rev-vdW-DF2 run on solid Hf(C8H14NO2)2(NEt2)2 (C8H14NO2 has SMILES COCCN=C(C)C=C(C)[O-]), molecular crystal, space group P21/c, 4 formula units per primitive cell, hypothetical packing copied from the Zr analogue (remark: this method missed its lab check on differences between like compounds; this functional's sublimation energies depend on the pseudopotentials) finished: electronic sublimation energy (no vibrational corrections) = 158.8 kJ/mol, estimated sublimation enthalpy ΔH_sub at 298 K (static ΔE_sub − 2RT) = 153.9 kJ/mol, cohesive energy of the crystal relative to unrelaxed molecules = 169.4 kJ/mol, energy change on relaxing an isolated molecule from its crystal geometry = -10.5 kJ/mol
LDA on r2SCAN+rVV10 geometries run on vacuum-separated ZrO2 (101) slab containing 6 cation planes and constructed from the tetragonal structure (space group P42/nmc), indexed on a 3.6 × 3.6 × 5.2 Å cell, bare, doped with 1 Ba for Zr and 1 O vacancy per 45 Å² cell, dopants in the second cation layer (remark: the same calculation in r2SCAN+rVV10 missed its lab check; includes the doped film's leaving its phase with the dopants in the middle) finished: E_seg of Ba referenced to the middle of the film, negative = favorable = -0.652 eV per Ba
DD-r2SCAN run on cubic Y2O3 (space group Ia-3), Ni on Y's site, on the Y site with 6 O neighbours at a mean 2.28 Å, net spin 1 μB at charge -2 and 0 μB at charge -3, in a metastable form at charge -3 (remark: it has rearranged away from the named sites; such barriers missed their lab check, and real ones can be far lower) finished: E_b,n (classical, CC diagram, q = -2 before capture) = 0.30 eV
DFT (PBEsol) run on α-cristobalite SiO2(101) slab bearing 4.9 single silanols (≡Si-OH) per square nanometer of surface, band of the bend of OH bonded to Si (mixed with the Si-O stretch of OH bonded to Si; motion of the slab's own bonds; 4 modes per cell) at the reacting site after the step O-SiMe3* + SiCl4 → O-SiCl3* + SiMe3Cl (earlier: SiMe3(NMe2) binds at O-H and loses NMe2 as HNMe2), 1.6 nm² cell (remark: such values missed their lab check in r2SCAN+rVV10; the product may have lower forms) finished: harmonic band position averaged over modes with intensities as weights = 871 cm-1
HISS run on interstitial H in non-crystalline In-Si oxide of metal ratio In:Si = 5:1, Fermi level at the conduction band minimum, against ½H2 (remark: a learned potential made the glass; not checked against measurements) finished: std. dev. of formation energy over sites, q = +1 = 0.34 eV, intersite standard deviation of the energy of formation at charge -1 (hydride centres only at charge -1) = 0.26 eV
r2SCAN+rVV10 run on phosphosilicate glass with one P to eight Si (modelled as Si32P4O74), reaction P-O + H2S → P-SH + H-O of one molecule with one P-O bond, at one 1.58 Å bond picked as typical, with the attacked P bonded to 4 O, and the leaving O to 2 P at an angle of 132° to the bond (remark: the glass is a bond-switching model) finished: calculated zone-center band gap of the bare supercell before adding the molecule = 5.77 eV, calculated Γ-point band gap of the supercell in the pre-reaction complex = 4.14 eV, calculated zone-centre energy gap of the cell at the product geometry = 5.20 eV
hybrid DFT (HSE06) run on wurtzite GaN, Al_Ga–Cd_Ga center, charge 0, spin 1/2, about Cs symmetry, nucleus: Ga with 4 N at 1.94 to 1.95 Å, 1.95 Å from the atom with the most spin finished: C_Q(⁶⁹Ga) = 13.9 MHz, quadrupolar asymmetry parameter η_Q = 0.07, spin density integrated over the atom's Voronoi cell = -0.004 electrons, integrated s spin density inside the atomic PAW sphere = -0.005 electrons, p-projected spin magnetization within the atom's PAW sphere = -0.009 electrons, integrated d spin density inside the atomic PAW sphere = 0.009 electrons
DFT (r2SCAN) run on Ni2Al3 (space group P-3m1), Be migration by the vacancy mechanism, on Al's site, paired with a vacancy of Al finished: Bader charge of Be in the lowest-energy configuration = 1.46 e, magnetic moment of the beryllium atom in the minimum-energy configuration = 0 μB, defect relaxation volume in the ground state = -8.6 Å3, minimum Be-Ni distance in the ground state = 2.32 angstrom, minimum Be-Al distance in the ground state = 2.81 angstrom